DFT results

DFT-PBE run on ordered Cd0.6Hg0.4Te (space group Cm), substitutional Zn impurity at the Cd site (site 3 of 3), 1-in-9 replacement (remark: doubtful) finished: substitution energy = 0.1 eV
PET-OMat-S (machine-learned potential) run on Pt2BaS3 (space group P41212), substitutional Ca impurity at the Ba site, 1-in-4 replacement finished: substitution energy = 0.9 eV
DFT-PBEsol run on alpha-GeTe (space group R3m), substitutional Au impurity at the Ge site, biaxial ε∥ = -1.5% on (0001), doping level 1/16 (remark: doubtful) finished: substitution energy = 0.4 eV
DFT-PBEsol run on NiCoSi4 (space group R-3m), substitutional Ru impurity at the Co site, 1-in-4 replacement finished: substitution energy = 1.0 eV
DFT (LDA) run on ScN (space group I4/mmm), substitutional Si impurity at the N site, biaxial ε∥ = -3% on (001), doping level 1/16 (remark: doubtful: it includes the strain energy of another functional's geometry) finished: substitution energy = 8.3 eV
DFT-PBE run on SiGe (space group P1), Mg substituting for Si (site 3 of 6), 1 in 12 finished: substitution energy = 1.6 eV
PET-OMat-S (machine-learned potential) run on TiTa2NbC4 (space group R3m), Ag substituting for Ti, 1 in 4 finished: substitution energy = 6.7 eV
DFT-PBEsol run on In3NP2 (space group Pm), substitutional O impurity at the N site (site 2 of 2), 1-in-4 replacement finished: substitution energy = -2.4 eV
DFT-r2SCAN run on Hg2CdTe3 (space group P3m1), substitutional As impurity at the Te site (next to 4 Hg), 1-in-12 replacement finished: substitution energy = 1.0 eV
PET-MAD-S 1.6 (machine-learned potential) run on ω-WB2, substitutional P impurity at the B site (site 2 of 3), 1-in-32 replacement finished: substitution energy = 4.3 eV
PET-OMat-S (machine-learned potential) run on cubic perovskite SnBaO3, substitutional Nb impurity at the Sn site, 1-in-7 replacement finished: substitution energy = -3.7 eV
DFT-r2SCAN run on Al2CdSc4Mg (space group R-3m), substitutional Li impurity at the Mg site, 1-in-4 replacement finished: substitution energy = 0.2 eV
DFT-r2SCAN run on SnCoCu2S4 (space group I-42m), substitutional Sb impurity at the Co site, 1-in-4 replacement finished: substitution energy = 2.6 eV
rev-vdW-DF2 run on ordered WS1.75Se0.25 (space group P3m1), substitutional Ta impurity at the W site (site 1 of 4), 1-in-16 replacement (remark: doubtful: it includes the strain energy of another functional's geometry) finished: substitution energy = -0.8 eV
DFT-PBE run on cubic AlSb, substitutional Ge impurity at the Sb site, 1-in-16 replacement finished: substitution energy = 0.8 eV
DFT-PBEsol run on GeSi5C5Sn (space group P3m1), substitutional Ga impurity at the Si site (site 1 of 5), 1-in-15 replacement finished: substitution energy = 0.3 eV